Simulation summary

trigonal TiSTe (space group P-3m1) | LDA | computed band gap E_g 0.00 eV
cubic Cs3Bi (space group Fm-3m) | HSE06 | computed band gap E_g 0.97 eV; vs experiment: band gap 0.55 eV (β)
Pb2SSe, 2D form, uniaxial Δa/a_0 = +4% at fixed transverse dimensions, with a the shortest lattice vector | vdW-DF-cx | computed band gap E_g 1.16 eV
tetragonal ZrO2 (space group P42/nmc), uniaxial [110] strain of +3% | GW (G0W0 from PBE) | computed band gap E_g 5.20 eV; vs experiment: unstrained ZrO2 (tetragonal, P42/nmc): band gap 5.8 eV
tetragonal Zr3GeO8 (space group I-42m), uniaxial [110] strain of +2% | AM05 | computed band gap E_g 3.83 eV
orthorhombic TaNb5N6 (space group Imm2), uniaxial [001] strain of -2% | r2SCAN | computed band gap E_g 0.00 eV
rhombohedral InGa2AlO6 (space group R3), (0001)-plane biaxial strain: +1% | HSE06@PBE | computed band gap E_g 3.84 eV
WMo3Se8 (space group Pmm2), +2.25% uniaxial strain along [100] | HSE06@PBE | computed band gap E_g 1.27 eV